Calculated properties

amorphous InGaZnO4, In atom (bonded to 5 O; 3.28 Å from the defect) at interstitial H (charge -1; as H on metal; nearest metals Zn at 1.6 Å, In at 1.9 Å, Zn at 2.6 Å, Ga at 3.0 Å and In at 3.3 Å) by r²SCAN (remark: not checked against measurements; a learned potential made the glass; usually not the lowest form at this charge; without the cell's charged background, about 0.2 eV higher per unit of positive charge; with the core hole its sign may differ) => initial-state indium 1s core-electron binding energy minus its mean value in the film without defects 0.01 eV, initial-state contribution to the In 1s binding energy shift, referenced to the same atom with no defect present -0.06 eV
amorphous indium gallium zinc oxide with an atomic ratio of In:Ga:Zn = 5:1:6, In atom (bonded to 5 O; to 6 O without the defect; 2.22 Å from the defect) at an O vacancy (charge 0; the missing O was bonded to 3 In; nearest metals In at 1.3 Å, In at 2.2 Å, In at 3.0 Å, Zn at 3.3 Å and In at 3.3 Å) by r²SCAN (remark: not checked against measurements; a learned potential made the glass; includes a lasting rearrangement of the glass; with the core hole its sign may differ) => initial-state indium 1s core-electron binding energy minus its mean value in the film without defects 0.14 eV, initial-state contribution to the In 1s binding energy shift, referenced to the same atom with no defect present 0.43 eV